Calculated properties

crystal  space group  theory  result
CV₃Zn₃  Fd3̄m  DFT (r2SCAN)  N_3d(E_F) of V in states/(eV·V atom) 0.62; N_3d(E_F) of Zn in states/(eV·Zn atom) 0.008; N_2p(E_F) of C in states/(eV·C atom) 0.039
NiO₆RhY₂  P2₁/c  r2SCAN+U  N_4d(E_F) of Y in states/(eV·Y atom) 0.020; N_3d(E_F) of Ni in states/(eV·Ni atom) 0.040; N_4d(E_F) of Rh in states/(eV·Rh atom) 0.73; N_2p(E_F) of O in states/(eV·O atom) 0.10
Au₃Nb₁₀RuTa₂  Pmmm  DFT (r2SCAN)  N_5d(E_F) of Ta in states/(eV·Ta atom) 1.14; N_4d(E_F) of Nb in states/(eV·Nb atom) 1.32; N_4d(E_F) of Ru in states/(eV·Ru atom) 0.40; N_5d(E_F) of Au in states/(eV·Au atom) 0.29
Pd₂SnTi₂  Cmcm  DFT (r2SCAN)  N_3d(E_F) of Ti in states/(eV·Ti atom) 0.80; N_4d(E_F) of Pd in states/(eV·Pd atom) 0.18; N_5s(E_F) of Sn in states/(eV·Sn atom) 0.023; N_5p(E_F) of Sn in states/(eV·Sn atom) 0.28
Ag₂AuGa₂  C2/c  DFT (r2SCAN)  N_4d(E_F) of Ag in states/(eV·Ag atom) 0.057; N_5d(E_F) of Au in states/(eV·Au atom) 0.066; N_4s(E_F) of Ga in states/(eV·Ga atom) 0.099; N_4p(E_F) of Ga in states/(eV·Ga atom) 0.37
La3RhAuO  P21/m  DFT (r2SCAN)  N_5d(E_F) of La in states/(eV·La atom) 0.68; N_4f(E_F) of La in states/(eV·La atom) 0.060; N_4d(E_F) of Rh in states/(eV·Rh atom) 0.10; N_5d(E_F) of Au in states/(eV·Au atom) 0.033; N_2p(E_F) of O in states/(eV·O atom) 0.049
Ga₅LaPd  P4/mmm  DFT (r2SCAN)  N_5d(E_F) of La in states/(eV·La atom) 0.44; N_4f(E_F) of La in states/(eV·La atom) 0.18; N_4d(E_F) of Pd in states/(eV·Pd atom) 0.20; N_4s(E_F) of Ga in states/(eV·Ga atom) 0.079; N_4p(E_F) of Ga in states/(eV·Ga atom) 0.31
ZnGa  P4/mmm  DFT (r2SCAN)  N_3d(E_F) of Zn in states/(eV·Zn atom) 0.012; N_4s(E_F) of Ga in states/(eV·Ga atom) 0.12; N_4p(E_F) of Ga in states/(eV·Ga atom) 0.31
MnPu₂Se₆Tl₃  C2/m  r2SCAN+rVV10  N_6s(E_F) of Tl in states/(eV·Tl atom) 0.010; N_6p(E_F) of Tl in states/(eV·Tl atom) 0.018; N_3d(E_F) of Mn in states/(eV·Mn atom) 0.048; N_6d(E_F) of Pu in states/(eV·Pu atom) 0.052; N_5f(E_F) of Pu in states/(eV·Pu atom) 1.26; N_4p(E_F) of Se in states/(eV·Se atom) 0.079
Ge₃ZnZr₅  P6₃/mcm  DFT (r2SCAN)  N_4d(E_F) of Zr in states/(eV·Zr atom) 0.95; N_3d(E_F) of Zn in states/(eV·Zn atom) 0.013; N_4s(E_F) of Ge in states/(eV·Ge atom) 0.011; N_4p(E_F) of Ge in states/(eV·Ge atom) 0.14
Ag2ScTe3  P21/m  r2SCAN+rVV10  N_4d(E_F) of Ag in states/(eV·Ag atom) 0.11; N_3d(E_F) of Sc in states/(eV·Sc atom) 0.23; N_5s(E_F) of Te in states/(eV·Te atom) 0.007; N_5p(E_F) of Te in states/(eV·Te atom) 0.58
Al₂Au₈Pd  C2/m  DFT (r2SCAN)  N_4d(E_F) of Pd in states/(eV·Pd atom) 0.38; N_5d(E_F) of Au in states/(eV·Au atom) 0.090; N_3p(E_F) of Al in states/(eV·Al atom) 0.34
Ba₂PdPt₃Zn₄  P4̄m2  DFT (r2SCAN)  N_5d(E_F) of Ba in states/(eV·Ba atom) 0.31; N_4d(E_F) of Pd in states/(eV·Pd atom) 0.15; N_5d(E_F) of Pt in states/(eV·Pt atom) 0.14; N_3d(E_F) of Zn in states/(eV·Zn atom) 0.005
Nb4W3Rh  Pmmm  DFT (r2SCAN)  N_4d(E_F) of Nb in states/(eV·Nb atom) 0.47; N_5d(E_F) of W in states/(eV·W atom) 0.61; N_4d(E_F) of Rh in states/(eV·Rh atom) 0.65
Ac₂BiHO  I4̄m2  DFT (r2SCAN)  N_6d(E_F) of Ac in states/(eV·Ac atom) 0.030; N_5f(E_F) of Ac in states/(eV·Ac atom) 0.007; N_6s(E_F) of Bi in states/(eV·Bi atom) 0.00; N_6p(E_F) of Bi in states/(eV·Bi atom) 0.093; N_2p(E_F) of O in states/(eV·O atom) 0.004; N_1s(E_F) of H in states/(eV·H atom) 0.00
Al₈Cr₄Sm  I4/mmm  DFT (r2SCAN)  N_5d(E_F) of Sm in states/(eV·Sm atom) 0.41; N_3d(E_F) of Cr in states/(eV·Cr atom) 0.39; N_3p(E_F) of Al in states/(eV·Al atom) 0.14
BaAgS5  C2/c  r2SCAN+rVV10  N_4d(E_F) of Ag in states/(eV·Ag atom) 0.057; N_5d(E_F) of Ba in states/(eV·Ba atom) 0.027; N_3p(E_F) of S in states/(eV·S atom) 0.18
Ag₆Au₆Ba  Immm  DFT (r2SCAN)  N_5d(E_F) of Ba in states/(eV·Ba atom) 0.46; N_4d(E_F) of Ag in states/(eV·Ag atom) 0.031; N_5d(E_F) of Au in states/(eV·Au atom) 0.069
Zr3TaC4  Cmmm  DFT (r2SCAN)  N_4d(E_F) of Zr in states/(eV·Zr atom) 0.20; N_5d(E_F) of Ta in states/(eV·Ta atom) 0.27; N_2p(E_F) of C in states/(eV·C atom) 0.15
Ca₄ScTe₅  I4/mmm  r2SCAN+rVV10  N_3d(E_F) of Ca in states/(eV·Ca atom) 0.14; N_3d(E_F) of Sc in states/(eV·Sc atom) 1.78; N_5s(E_F) of Te in states/(eV·Te atom) 0.001; N_5p(E_F) of Te in states/(eV·Te atom) 0.028
SrMg2Zn2In2  R-3m  DFT (r2SCAN)  N_4d(E_F) of Sr in states/(eV·Sr atom) 0.56; N_3d(E_F) of Zn in states/(eV·Zn atom) 0.007; N_5s(E_F) of In in states/(eV·In atom) 0.013; N_5p(E_F) of In in states/(eV·In atom) 0.32
PTeTi  Immm  DFT (r2SCAN)  N_3d(E_F) of Ti in states/(eV·Ti atom) 0.16; N_3p(E_F) of P in states/(eV·P atom) 0.041; N_5s(E_F) of Te in states/(eV·Te atom) 0.001; N_5p(E_F) of Te in states/(eV·Te atom) 0.082
Cr2GeC MAX phase  P63/mmc  DFT (r2SCAN)  N_3d(E_F) of Cr in states/(eV·Cr atom) 1.10; N_4s(E_F) of Ge in states/(eV·Ge atom) 0.039; N_4p(E_F) of Ge in states/(eV·Ge atom) 0.43; N_2p(E_F) of C in states/(eV·C atom) 0.10
Ag₂In₃NiY₃  P6̄2m  DFT (r2SCAN)  N_4d(E_F) of Y in states/(eV·Y atom) 0.84; N_3d(E_F) of Ni in states/(eV·Ni atom) 0.43; N_4d(E_F) of Ag in states/(eV·Ag atom) 0.050; N_5s(E_F) of In in states/(eV·In atom) 0.027; N_5p(E_F) of In in states/(eV·In atom) 0.49
AgCu₅Zn₆  Cmmm  DFT (r2SCAN)  N_3d(E_F) of Cu in states/(eV·Cu atom) 0.065; N_4d(E_F) of Ag in states/(eV·Ag atom) 0.035; N_3d(E_F) of Zn in states/(eV·Zn atom) 0.006
HfP₄V₆  P6̄m2  DFT (r2SCAN)  N_5d(E_F) of Hf in states/(eV·Hf atom) 0.46; N_3d(E_F) of V in states/(eV·V atom) 0.82; N_3p(E_F) of P in states/(eV·P atom) 0.079
CuRh₃Sb₄Sr₂  P4̄m2  DFT (r2SCAN)  N_4d(E_F) of Sr in states/(eV·Sr atom) 0.35; N_4d(E_F) of Rh in states/(eV·Rh atom) 0.60; N_3d(E_F) of Cu in states/(eV·Cu atom) 0.14; N_5s(E_F) of Sb in states/(eV·Sb atom) 0.051; N_5p(E_F) of Sb in states/(eV·Sb atom) 0.41
Sc3Ni2  R-3  DFT (r2SCAN)  N_3d(E_F) of Sc in states/(eV·Sc atom) 1.31; N_3d(E_F) of Ni in states/(eV·Ni atom) 0.38
Hf4InGe7  I-4m2  DFT (r2SCAN)  N_5d(E_F) of Hf in states/(eV·Hf atom) 0.38; N_5s(E_F) of In in states/(eV·In atom) 0.011; N_5p(E_F) of In in states/(eV·In atom) 0.12; N_4s(E_F) of Ge in states/(eV·Ge atom) 0.026; N_4p(E_F) of Ge in states/(eV·Ge atom) 0.13
Cr3Ga4  C2/m  DFT (r2SCAN)  N_3d(E_F) of Cr in states/(eV·Cr atom) 0.53; N_4s(E_F) of Ga in states/(eV·Ga atom) 0.066; N_4p(E_F) of Ga in states/(eV·Ga atom) 0.17
Bi₂MgSr  I4/mmm  r2SCAN+rVV10  N_4d(E_F) of Sr in states/(eV·Sr atom) 0.29; N_6s(E_F) of Bi in states/(eV·Bi atom) 0.007; N_6p(E_F) of Bi in states/(eV·Bi atom) 0.25
In7GaSn4  C2/m  DFT (r2SCAN)  N_5s(E_F) of In in states/(eV·In atom) 0.11; N_5p(E_F) of In in states/(eV·In atom) 0.30; N_4s(E_F) of Ga in states/(eV·Ga atom) 0.068; N_4p(E_F) of Ga in states/(eV·Ga atom) 0.37; N_5s(E_F) of Sn in states/(eV·Sn atom) 0.069; N_5p(E_F) of Sn in states/(eV·Sn atom) 0.52